Calculated properties

According to PBEsol, the (001) surface of AgPbAsS3 in P21/c (7.2 Å film) has an E_vac − E_CBM of 3.89 eV.

According to HSE06+D3, a two-dimensional structure of CdZn2Se3 in P21/m (1-layer slab) has a computed bandgap energy of 3.19 eV.

At the PET-OMat-S (machine-learned potential) level, a neutral V_Ni center (next to 8 Ni and 2 Si) in YNi11Si in C2/m (26-atom host supercell, chemical potentials taken from the elemental phases) shows an energy of formation of 1.29 eV.

According to HSE06, the (100) face of YAgS2 in C2 (16.6 Å thick) has a computed bandgap energy of 2.57 eV.

At the r2SCAN level, Au3Ge in P63/mmc shows a near-Fermi-level density of states (DOS, window half-width ≈ 0.4 eV) of 0.303 states/eV per atom.

According to PBEsol, a neutral Mg_Ga center (site 1 of 3) in MgGa5 in C2/m (supercell size: 36 atoms, chemical potential limit: Mg-rich) has an energy of formation of -0.28 eV.

At the r2SCAN level, a neutral V_Si center (site 1 of 2) in SnSi3C2Ge2 in Fmm2 (32-atom host supercell, chemical potentials taken from the elemental phases) (remark: doubtful: the cells may differ in a second way, such as a distortion that only some of them made, so their differences needn't come from the stated change) shows an energy of formation of -0.12 eV.

At the HSE06 level, the (110) face of LiCdBO3 (lithium cadmium borate) in P-1 (8.8 Å thick) shows a computed bandgap energy of 3.95 eV.

At the PBEsol level, a Mn_Cu center in Cu2ZnGeS3Te in Cm (1 of 8 replaced) (remark: doubtful: the moment doesn't fit the electron count, so bands are partly filled on this k-mesh) shows a total magnetic moment per cell of 4.219 Bohr magnetons and a maximum spin magnetic moment on a single atom of 3.683 Bohr magnetons.

At the r2SCAN level, PdAu12In6 in R-3 shows a near-Fermi-level density of states (DOS, window half-width ≈ 0.4 eV) of 0.279 states/eV per atom.

At the WC level, Hf4GaSnN2 in P-6m2 shows a near-Fermi-level density of states (DOS, window half-width ≈ 0.2 eV) of 0.386 states/eV per atom.

At the r2SCAN level, the (101) face of LaRu2Sb2 in I4/mmm (8.2 Å thick) shows a work function Φ of 4.53 eV.

According to HSE06, a Sn_Te center (4-fold site) in Ga2Te5 (digallium pentatelluride) in I4/m (1 of 20 replaced) has a cell parameter a of 8.139 angstrom, a lattice constant c of 6.891 angstrom, an avg. dopant–NN distance (4 neighbors) of 3.144 angstrom and a ΔV_atom/V_atom of -0.020 %.

At the r2SCAN+rVV10 level, Nb2NiSi2 in C2/m shows a mean atomic volume of 14.1 A^3/atom.

At the MACE-MPA-0 (machine-learned potential) level, a Cd_Ga center in Mg8Ga in I4/mmm (1 of 8 replaced) shows a ΔE_sub of 0.04 eV.

At the DD-RSH-CAM level, a neutral V_Sc center in Mg2ScSbO6 in R3 (supercell of 40 atoms) shows a computed E_LUMO − E_HOMO of 4.356 eV, a total magnetic moment per cell of 3 Bohr magnetons and a maximum spin magnetic moment on a single atom of 0.822 Bohr magnetons.

At the HSE06 level, the (110) face of ZrAu2Al in Fm-3m (4.6 Å thick) shows a near-Fermi-level density of states (DOS, window half-width ≈ 0.2 eV) of 0.550 states/eV per atom.

According to HSE06+D3(BJ), Ga4TeSe2S in Pm has a computed bandgap energy of 1.63 eV.

According to Stillinger-Weber (force field), ZnCdHg3STe4 in Cm has a Hill-averaged shear modulus GH of 17.65 GPa, a Hill-averaged Young's modulus of 47.18 GPa, a highest Gamma-point phonon wavenumber of the calculated cell of 389.6 cm^-1, a Poisson's ratio (Hill) of 0.336, an isotropic aggregate VP of 3.157 km s⁻¹ and a vt (polycrystal) of 1.567 km s⁻¹.

In experiments on undoped MgSiO3 (enstatite, Pbca), the band gap is 8.8 eV (300 K, normal-incidence specular reflectance). According to r2SCAN, a Rh_Mg center in magnesium metasilicate post-perovskite in Cmcm (1 of 12 replaced) (remark: doubtful) has a computed widest gap in the density of states around EF of 1.320 eV.

According to PBEsol, the (010) face of SrAuSbTe3 in P21/m (8.8 Å thick) has an E_vac − E_CBM of 3.77 eV.

According to Stillinger-Weber (force field), Cd5ZnS2Se4 in P31m has a mean atomic volume of 25.9 A^3/atom.

At the SevenNet-0 (machine-learned potential) level, Y3Bi2S in P-3m1 (remark: without LO-TO splitting) shows a highest Γ-point phonon frequency of 225 cm^-1.

At the HSE06 level, NbVSb4 in Cm shows a near-Fermi-level density of states (DOS, window half-width ≈ 0.4 eV) of 0.175 states/eV per atom.

At the PET-OMat-S (machine-learned potential) level, Ni8Zn3Hg3Ge2 in Amm2 shows a formation energy from the elements of 0.01 eV/atom.

At the r2SCAN+SOC level, Zr3Ta5C8 in C2/m shows a near-Fermi-level density of states (DOS, window half-width ≈ 0.4 eV) of 0.262 states/eV per atom.

At the PBEsol level, BeCdSi2P4 in Ama2 shows a formation energy from the elements of -0.16 eV/atom.

At the WC level, V4Co4Si3Ge in P-43m (remark: doubtful) shows a hole effective mass (harmonic mean over directions) of 0.693 m0.

According to r2SCAN, La4HfZrRu2As4O4 in I-42m has a density of 7.446 g/cm³, a ⟨dNN⟩ of 2.502 angstrom, a cell parameter a of 5.731 angstrom, a lattice constant c of 18.89 angstrom, a mean Zr–neighbor distance (8 nearest neighbors) of 2.759 angstrom and a mean Hf–neighbor distance (8 nearest neighbors) of 2.746 angstrom.

At the HSE06 level, the (010) face of RhSbO4 in P21/c (6.9 Å thick) shows an E_vac − E_CBM of 5.36 eV.

According to r2SCAN+D4+SOC, the (010) face of GaAlAsSb in Pmm2 (10.5 Å thick) (remark: doubtful: it includes the strain energy of another functional's geometry) has an E_surf of 0.77 J/m2.

At the HSEsol level, ZrTiV3Ir in R3m shows a near-Fermi-level density of states (DOS, window half-width ≈ 0.4 eV) of 0.395 states/eV per atom.